First-principles data

r2SCAN meta-GGA run on Fe2As (P4/nmm) finished: net magnetic moment = 1.63 μB/atom
revPBE run on L12 MnNi3 (Pm-3m), (111) surface, 8.2 Å film finished: net magnetic moment = 1.35 μB/atom
PBE+rVV10L+U run on rhombohedral GeCrTe₃ (R-3), ultrathin sheet, 1 layer thick finished: net magnetic moment = 0.60 μB/atom
r2SCAN meta-GGA run on CdCoC2O6 (R-3) finished: net magnetic moment = 0.30 μB/atom
DFT (PBEsol) run on rhombohedral FeCo₃Si₄ (R3) finished: net magnetic moment = 0.11 μB/atom
DFT (PBEsol) run on orthorhombic Fe₃CoNi₃(1 0 0) slab (Imm2), 6.2-Å-thick slab finished: net magnetic moment = 1.70 μB/atom
PBE+D3(BJ) run on trigonal VTeSe (P3m1), ultrathin sheet, 1 layer thick finished: net magnetic moment = 0.29 μB/atom
RPBE run on FeCo₂, (0001)-cut slab, approximately 12 Å thick, {111} in cubic notation, with platinum replacing the outermost cobalt finished: net magnetic moment = 1.56 μB/atom
DFT (PBE) run on ilmenite-type MnNiO₃(0001) slab, 13.7-Å-thick slab (remark: not the ground state; doubtful) finished: net magnetic moment = 0.73 μB/atom
DFT (PBE) run on beta-Cu2P2O7 (C2/m) finished: net magnetic moment = 0.17 μB/atom
r2SCAN meta-GGA run on TiVO4 (Pmn21), (010) surface, 7.4 Å film finished: net magnetic moment = 0.17 μB/atom
AM05 run on L10 FeNi(1 1 0) slab, 3.5-Å-thick slab finished: net magnetic moment = 1.79 μB/atom
DFT (PBEsol) run on tetragonal TiAu₂(1 1 0) slab (I4/mmm), 4.8-Å-thick slab finished: net magnetic moment = 0.00 μB/atom
DFT (PBE) run on orthorhombic Pd₃Fe(1 0 0) slab (Pmmn), 4.4-Å-thick slab finished: net magnetic moment = 1.07 μB/atom
DFT (PBE) run on L12 Fe₃Ge(1 1 1) slab, 8.3-Å-thick slab finished: net magnetic moment = 1.65 μB/atom
DFT (PBEsol) run on orthorhombic CoPt₂Ni(1 1 0) slab (Pmmm), 4.3-Å-thick slab finished: net magnetic moment = 0.86 μB/atom